{"compound": "Ta₃Ge₂Si₄", "space_group": "C222", "method": "LDA", "remark": "doubtful: it includes the strain energy of another functional's geometry", "E_form [eV per atom]": -0.45}
{"compound": "LaYO₃", "space_group": "P3̄m1", "method": "MACE-MPA-0 (machine-learned potential)", "E_form [eV per atom]": -3.60}
{"compound": "CdAsP", "space_group": "I2₁2₁2₁", "method": "PET-OMAD-S (machine-learned potential)", "E_form [eV per atom]": -0.05}
{"compound": "HfMoWTiO₈", "space_group": "Pmmm", "method": "PBE", "E_form [eV per atom]": -2.42}
{"compound": "Y2Hf2O7", "space_group": "C2/m", "method": "r2SCAN", "E_form [eV per atom]": -3.75}
{"compound": "HfPtSSe₃", "space_group": "Pm", "system": "free-standing 2D crystal, 1-layer", "method": "LDA", "remark": "doubtful: it includes the strain energy of another functional's geometry", "E_form [eV per atom]": -0.79}
{"compound": "BaMoAs₂O₈", "space_group": "C2/m", "method": "PBE", "remark": "doubtful: it includes the strain energy of another functional's geometry", "E_form [eV per atom]": -1.66}
{"compound": "Ti₂ZrSe₄Te₂", "space_group": "C2/m", "method": "PBE+D3(BJ)", "E_form [eV per atom]": -1.04}
{"compound": "TaNbN", "space_group": "P31m", "method": "r2SCAN", "E_form [eV per atom]": -1.07}
{"compound": "Mo₄S₃Te₅", "space_group": "Pm", "method": "PBE+D3(BJ)", "E_form [eV per atom]": -0.44}
{"compound": "B1 ScSe", "method": "PW91", "remark": "doubtful: it includes the strain energy of another functional's geometry", "E_form [eV per atom]": -1.61}
{"compound": "L12 TaCo3", "space_group": "Pm-3m", "method": "SevenNet-0 (machine-learned potential)", "E_form [eV per atom]": -0.24}